Calculated properties

Crystal; Symmetry; Case; Theory; Elastic-constant Debye temperature TD [K]; measured
hexagonal TaB2; -; -; PBEsol; 658.0; Debye temperature = 452 K (calorimetric, low-temperature heat capacity)
Lu2ZnNi2; Immm; -; r2SCAN; 264.3; -
Cu4InAl; C2/m; -; r2SCAN; 349.5; -
Li3MgRh4Zn4; Cm; -; r2SCAN; 327.3; -
W2Ru5Ni; Amm2; -; PBEsol; 485.9; -
CsRb3Gd4S8; R-3m; -; PBEsol; 257.0; -
CdH2; Pbcn; -; vdW-DF-C09; 285.3; -
In5AlAs4Sb2; Pmm2; -; PET-OMat-S (machine-learned potential); 229.6; -
HfTi2PdNi3P4; Pm; using the HfTi2PdNi3As4 cell parameters; r2SCAN; 406.4; -
Tl2PdF3Cl; Amm2; -; WC; 145.4; -
CaMnF6; P312; -; PET-OMat-S+D3(BJ) (machine-learned potential); 357.7; -
Lu3Ru2Zn4; C2/m; using the La3Ru2Zn4 cell parameters; PBEsol; 172.8; -